First-principles data

| crystal | symmetry | theory | result |
|---|---|---|---|
| CaBi | P63/mmc | r2SCAN+rVV10 | unscreened plasma frequency 4.68 eV; root mean square (RMS) electron velocity on the Fermi surface 10.5 ×10⁵ m/s; ρλ 27.7 ×10⁻¹⁶ Ω m²; lowest plasma frequency ωp 1.57 eV; maximum plasma energy ħω_p 7.80 eV; electrical resistivity times electron mean free path (ρ·λ) for transport along the best axis 11.5 ×10⁻¹⁶ Ω m² |
| Ti4VRu5 | P4/mmm | r2SCAN | volume 14.2 Å³ per atom |
| ZrPd9In2 | P4/mmm | r2SCAN | L* (CIELAB colour) 85; a* -7; CIELAB b* (+ yellow, − blue) 4; C*ab 9 |
| TiPd4Cu | C2/m | r2SCAN | volume 14.4 Å³ per atom |
| Sr3Ni3Ga4 | R3m | r2SCAN | modulus of rigidity (G) 31.8 GPa; Young's modulus of elasticity 82.1 GPa; Poisson ratio (ν) 0.29; ρ 5.60 g cm⁻³; bulk modulus −V(∂P/∂V) 65.1 GPa; elastic anisotropy (universal index) 0.29 |
| CePdCl6 | P-1 | r2SCAN with spin–orbit coupling | hole-band spin splitting 0.00 meV; spin-splitting parameter α of the valence band 0.00 eV Å; CB spin splitting 0.00 meV; k-linear conduction-band spin-splitting coefficient 0.00 eV Å |
| Sc5ZrZn6 | Cmmm | r2SCAN | modulus of rigidity (G) 46.2 GPa; Young's modulus of elasticity 118 GPa; Poisson ratio (ν) 0.27; ρ 5.31 g cm⁻³; bulk modulus −V(∂P/∂V) 86.4 GPa; elastic anisotropy (universal index) 2.0 |
| Ti2W | P21/m | r2SCAN | ρλ figure of merit along the worst transport axis 16.9 ×10⁻¹⁶ Ω m²; spin polarisation of the current 16 % |
| Ba2Pd6SiAs | R-3m | r2SCAN | bulk modulus B 94 GPa |
| LaCuAl11 | C2/m | r2SCAN | ρλ figure of merit along the worst transport axis 12.6 ×10⁻¹⁶ Ω m² |
| Mg3Pd4As | R-3m | r2SCAN | L* (CIELAB colour) 79; a* 2; CIELAB b* (+ yellow, − blue) 11; C*ab 11 |
| CoNiP | Pnma | r2SCAN | ρλ figure of merit along the worst transport axis 30.0 ×10⁻¹⁶ Ω m² |
| TiRh4Zn2Si | P4/mmm | r2SCAN | modulus of rigidity (G) 85.7 GPa; Young's modulus of elasticity 228 GPa; Poisson ratio (ν) 0.33; ρ 9.66 g cm⁻³; bulk modulus −V(∂P/∂V) 223 GPa; elastic anisotropy (universal index) 0.38 |
| Tl6Fe3Cl14 | P1 | r2SCAN+U+rVV10 | Curie temperature TC 6.4 K; T_MFA 9.4 K; Curie-Weiss temperature θCW -1.2 K; magnon energy bandwidth 1.6 meV; spin stiffness D 17 meV Å²; exchange stiffness 0.04 pJ/m |
| Rh2CuGa | P4/mmm | r2SCAN | average Bader charge of Rh -0.44 e; average Bader charge of Cu 0.23 e; average Bader charge of Ga 0.66 e |
| C16H19NO2 | P21 | r2SCAN+rVV10 | electron effective mass m* 4.50 mₑ |